Calculated properties

r2SCAN50 run on thortveitite-type Sc2Ge2O7, under 3 GPa finished: strong optical absorption onset E_onset at 10 μm⁻¹ = 10.15 eV, optical reflectivity at a wavelength of 589 nm = 6.151 %, n(589 nm) = 1.660, imaginary refractive index (589 nm) = 0.000, n(193 nm) = 1.772, imaginary refractive index (193 nm) = 0.000; vs measured: Sc2Ge2O7 (C2/m) at ambient pressure: refractive index = 1.847
PBEsol run on FeCo10Ni [Pmm2], under 10 GPa finished: magnetization M = 1.54 μ_B/atom
PBEsol+DMFT run on Zr2IrCo3 [R-3m] finished: calculated band gap = 0.00 eV
HSE06 run on α-Zn3P2, (001)-plane biaxial strain: -3% finished: perpendicular strain ε_⊥ along the (001) normal = 2.871 %
r2SCAN+rVV10 run on CoNi2Zn [P4/mmm] (remark: doubtful: it relaxed to a cell whose proportions differ from the given one's by over 8%) finished: elastic tensor component C12 = 123.6 GPa, elastic tensor component C13 = 179.6 GPa, elastic tensor component C33 = 220.8 GPa, elastic tensor component C44 = 131.7 GPa, largest on-site spin moment = 2.040 μB, orbital contribution to the magnetic moment of the most magnetic element = 0.073 μB
PBEsol+D3(BJ) run on RbKCdO2 [I4mm] finished: minimum optical phonon frequency ω_min at the Γ point (imaginary modes negative) = 55.37 1/cm
SevenNet-0 (machine-learned potential) run on Ir7Sn [Fm-3m] finished: longitudinal sound speed in the polycrystalline material = 4.401 km/s, polycrystalline transverse sound velocity = 1.750 km/s, elastic Debye temperature θ_D = 238.5 K
PBEsol run on CSi5 [P2/c] finished: formation energy per atom = 0.14 eV per atom
MVS run on Au3NbTe4 [Ima2] finished: electronic density of states near the Fermi level (within about 0.4 eV) = 0.449 states/eV per atom
r2SCAN run on Na3CrI6 [P-31c] finished: directionally averaged hole effective mass (harmonic mean) = 0.846 m₀, largest on-site spin moment = 3.119 μB
HISS run on Zr3Sn3Ta2N2 [Fmmm] finished: electronic density of states near the Fermi level (within about 0.2 eV) = 0.385 states/eV per atom
PBEsol run on IrMoO5 [Amm2] finished: formation energy per atom = -1.37 eV per atom